compound & system & functional & remark & result \\
\hline
amorphous In-Ga-Zn oxide (In:Ga:Zn = 1:1:2) & 11 O atoms (those within 4 Å of the defect) at an O vacancy (charge +2; the missing O was bonded to 2 In and 2 Zn; nearest metals Zn at 1.7 Å, In at 2.6 Å, Ga at 3.0 Å, Zn at 3.1 Å and Zn at 3.2 Å) & r2SCAN & not checked against measurements; a learned potential made the glass; includes a lasting rearrangement of the glass; without the cell's charged background, about 0.2 eV higher per unit of positive charge & average initial-state O 1s core-level binding energy shift relative to the same atoms in the defect-free structure 0.29 eV \\
antiparallel bilayer of WSe2 with its upper layer shifted 5/6 of the cell's long diagonal from AbA AcA stacking & sites lettered from the bottom, anions in capitals, AbA BaB is at 1/3 & r²SCAN+rVV10 & not checked against measurements & energy relative to AbA BaB stacking 50.92 meV per unit cell; d$_{int}$ (distance between the layers' facing atomic planes) 3.635 angstrom \\
Si(111), with one Cl on each top Si atom, after replacing 2.6 Cl per nm² by F & removal of one surface atom as SiF2(g), 1.15 nm² cell & RPBE//r²SCAN+rVV10 & not checked against measurements; an upper bound & energy required for removal at the least strongly held site found, any ligands being taken from the surface 4.48 eV \\
CH$_3$CHC(ads) → CH$_2$CHC(ads) + H(ads) on Ni-terminated δ-Ni$_2$Si(100) (axes b < a < c) & - & RPBE//rev-vdW-DF2 & not checked against measurements & energy of reaction with all species adsorbed separately 0.41 eV \\
N-adsorbed Al(110) (θ = 6.7 N/nm², initially adsorbate-free surface) & periodic surface cell, 0.90 nm² in area & rev-vdW-DF2//r²SCAN+rVV10 & a rebuilt layer, which a real surface needn't reach; r2SCAN+rVV10 missed its lab check on level shifts & work function 4.52 eV; ΔWF vs. unmodified surface 0.26 eV \\
a-InGaZnO$_4$ (low density, 5.24 g/cc) & O atom (bonded to 2 Ga and 1 Zn; 3.33 Å from the defect) at interstitial H (charge -1; as a hydroxyl; nearest metals Zn at 2.4 Å, Ga at 2.6 Å, In at 2.6 Å, In at 2.7 Å and Ga at 2.9 Å) & r2SCAN & such values missed their lab check; a learned potential made the glass; metals trap two of the electrons, and in HSE06 such forms are almost never as stable as charge +1 & C_Q(¹⁷O) 4.99 MHz; η$_Q$ 0.64 \\
interstitial Ir in amorphous Ni$_{50}$Ta$_{50}$ & optimized from starting points in the largest free-volume pockets, avg. over sites & r2SCAN & a learned potential made the glass & net atomic charge of Ir from Bader analysis, saddle point of the easiest hop -1.50 e; atoms-in-molecules (AIM) volume of Ir at the saddle of the easiest diffusion jump 19.6 Å^3; m_Ir at the transition state (TS) of the lowest-barrier hop 0.0 μ_B; Ir nearest-neighbor distance in the transition state of the easiest hop 2.41 angstrom \\
aqueous Ga(OH)$_2$(H$_2$O)-AsH$_2$ + OH⁻ reaction (Ga–As cleavage, GaAs cluster model) & no further explicit waters, etchant at 1 mol/L, hydrolysis & ωB97M-V/SMD//B3LYP-D4 & this method missed its lab check; the metal has fewer neighbors than in many solids, so may react far more easily than its film; the metal may hold too few waters; with so few waters the separated reactants lie too high, so the etchant seems too reactive; ωB97M-V's barriers on metals are below measured ones & gas-phase ΔE$_{el}$ part of the activation Gibbs energy at 25 °C 100.3 kJ mol⁻¹; continuum solvation contribution to the Gibbs energy of activation at 25 °C -9.5 kJ mol⁻¹; ΔZPE‡ at 25 °C -3.5 kJ mol⁻¹; thermal enthalpy term in the activation free energy at 25 °C -0.7 kJ mol⁻¹; entropic component of the activation free energy (−TΔS, 25 °C) 1.8 kJ mol⁻¹ \\
first transition state in the aqueous cleavage of the Si-N bond of Si(NHSiH3)3-NH2 (a cluster model of silicon nitride) by water (helped by H2PO4⁻) & 3 further explicit waters, etchant at 1 mol/L, associative path; at this point: Si-O forms and H transfer & ωB97M-V/SMD//B3LYP-D4 & - & Si–N(leaving group) Wiberg bond index 0.52; IAO atomic charge at the Si centre 1.71 e; IAO charge on the leaving N -0.78 e; bond order (Wiberg) of the nascent Si–O bond 0.37 \\
clean Ru(0001) surface & reaction HfCp(NMe2)3 → C11H22HfN3* + H* (by C-H scission; HfCp(NMe2)3 = (cyclopentadienyl)tris(dimethylamido)hafnium) at a full inhibitor layer of bis(dimethylamino)dimethylsilane (bound by SiMe2(NMe2)2 → SiC6H17N2* + ½ H2; 1.9 per nm²), less one molecule per cell,, 1.57 nm² supercell, gas pressure 10 Pa & transition-state theory on rev-vdW-DF2//r²SCAN+rVV10 & not checked against measurements; with estimated vibrations & Arrhenius activation energy at 250 °C, relative to the adsorbed state 0.55 eV; log10(k/s⁻¹) from the adsorbed state at 250 °C 7.8; log10 of the rate constant of the reverse reaction in s⁻¹ at 250 °C 5.3; log10 of the reactive uptake coefficient at 250 °C -0.9 \\
reaction Cu(hfac)(vtms)* → Cu(vtms)* + hfac* on Al-terminated θ-CuAl2(001) precovered with 15.9 Al per nm² & 1.83 nm² cell, hfac: hexafluoroacetylacetonate, vtms: vinyltrimethylsilane, SiC5H12 & harmonic transition-state theory on optB88-vdW//rev-vdW-DF2 & the same calculation in rev-vdW-DF2 missed its lab check on clean surfaces' barriers; the surface itself rearranges; a bond is so stretched that an adsorbate may be little more than its pieces; an adsorbed state may be short-lived; it may split as it lands; the saddle has no imaginary mode on a rigid slab; may be too fast, as any rise to the separated fragments isn't counted & log10 of the forward rate constant in s⁻¹ at 200 °C 11.8; log10 of the forward rate constant in s⁻¹ at 300 °C 11.9; log10 of the forward rate constant in s⁻¹ at 400 °C 12.0 \\
α-cristobalite SiO$_2$(101) with 4.9 single Si-OH groups per nm² & reaction O-HfCl3* + H2Se → O-HfCl2(SeH)* + HCl (co-reactant's ligand exchange; following O-H* + HfCl4 → O-HfCl3* + HCl; the grafted Hf is bonded to one O and one OH of the surface), slab model with a 1.63 nm² lateral cell & r²SCAN+rVV10 & this method missed its lab check on barriers; a lower path may exist & E$_a$ from the adsorbed state 0.91 eV; relative energy of the transition state (zero = separated reactants) 0.41 eV; E$_b$,rev referenced to the adsorbed products 0.15 eV; overall energy barrier including desorption (largest rise from any state to a later one) 1.12 eV \\
the aqueous cleavage of the Si-O bond of Si(CH3)3-OCH2CH3 by water & 3 further explicit waters, in pure water, direct path with no adduct & PBE0-D3(BJ)/SMD//B3LYP-D4 & this method missed its lab check & Gibbs free energy barrier at 25 °C (largest rise from the reactants or any preceding minimum) 143.3 kJ mol⁻¹; decadic logarithm of the Eyring–Polanyi rate per bond in s⁻¹ at 25 °C in neat water -12.3 \\
clean W(110) surface & AlCl3 adsorbed on a full inhibitor layer of aniline (bound by aniline → C6H6N* + ½ H2; 2.0 per nm²), less one molecule per cell,, 1.48 nm² of surface per supercell & rev-vdW-DF2//r²SCAN+rVV10 & not checked against measurements & molecular adsorption energy (negative if bound) -2.81 eV \\
the reaction HfCl3* → HfCl2* + Cl* on Hf/N-terminated HfN(100) & - & harmonic transition-state theory on r²SCAN+rVV10//rev-vdW-DF2 & the same calculation in rev-vdW-DF2 missed its lab check on barriers; the program warned about an electronic state & log10 of the forward rate constant in s⁻¹ at 200 °C 7.7; log10 of the forward rate constant in s⁻¹ at 300 °C 8.6; log10 of the forward rate constant in s⁻¹ at 400 °C 9.2; log₁₀(k_−1/s⁻¹), reverse step, per site with θ = 1 for each reacting adsorbate, T = 300 °C 7.1 \\
aqueous [Hf(H2PO2)(OH)3(H2O)2] & octahedral, singlet, ligand bound by 1 O; ligand, in any protonation state: hypophosphite & B3LYP-D4/C-PCM with 12 explicit outer waters & - & average Hf–O bond distance to the ligand 2.147 angstrom; average Hf–O(hydroxide) bond length 2.026 angstrom; Hf–water bond distance (avg.) 2.286 angstrom; number of H-bonds donated to outer-shell waters 5; number of hydrogen bonds accepted from outer-sphere water molecules 6 \\